DFT results

We ran revPBE on Al2InN3 (Cc) (-2.25% biaxial strain in the (001) plane) and found that its hole effective mass (harmonic mean over directions) is 0.812 m₀.
We ran r²SCAN on CuPt-ordered GaInSb2 and found that its cell volume per atom is 32.1 Å^3/atom.
We ran GGA-PBE on AlAgCoAs (Pm) (-2.25% biaxial strain in the (001) plane) and found that its longest Ag bond length in the first coordination shell is 3.103 Å and its out-of-plane strain normal to (001) is 2.493 %.
When Ga2NP (P3m1) is calculated with GGA-PBE, the density of electronic states g(E) within roughly 0.2 eV on either side of the Fermi level is 0.083 states/eV per atom.
When Al3CrLu2 (P6_3/mmc) is calculated with GGA-PBE, the cell volume per atom is 19.1 Å^3/atom.
We ran GGA-PBEsol on cubic yttria (Ia-3) (-2% biaxial strain in the (001) plane) (remark: doubtful) and found that its hole effective mass (harmonic mean over directions) is 1.837 m₀.
We ran MACE-MPA-0 (machine-learned potential) on lutetium niobate (P2_1) and found that its formation energy from the elements is -3.24 eV atom⁻¹.
When HfSiS (P4/nmm) is calculated with PET-MAD-S 1.6 (machine-learned potential) (remark: without LO-TO splitting), the highest phonon wavenumber at q = 0 (without LO–TO splitting) is 357 cm^-1.
When BaNa4S2Br2 (P4/mmm) is calculated with PET-MAD-S 1.6 (machine-learned potential), the cell volume per atom is 31.5 Å^3/atom.
We ran GGA-PBE on Sn3Si (P3m1) (-3% biaxial strain in the (0001) plane) and found that its strain-induced change in total energy is 19.05 meV/atom and its mean biaxial stress (tension positive) is -2.828 GPa.
We ran GGA-PBE on a sheet of VSeTe (on the lattice of MoSeTe) (remark: doubtful) and found that its VBM depth below vacuum is 5.36 eV.
When NaYGe2O6 (P4/mmm) (at 4 GPa) is calculated with optB88-vdW, the cell volume per atom is 10.6 Å^3/atom.
We ran DFT-LDA on SnZrSSe3 (P3m1) (+2% biaxial strain in the (0001) plane, other dimensions held) and found that its theoretical Eg^dir is 0.965 eV.
We ran TASK on antiperovskite Na3OCl (+1% biaxial strain in the (111) plane) and found that its conduction-band effective mass is 0.46 m₀.
We ran PBE+U on VSrGeO5 (C2/c) and found that its formation energy from the elements is -2.67 eV atom⁻¹.
When LaBa2SbO6 (C2/m) is calculated with HSE06@PBE, the theoretical Eg^dir is 5.956 eV.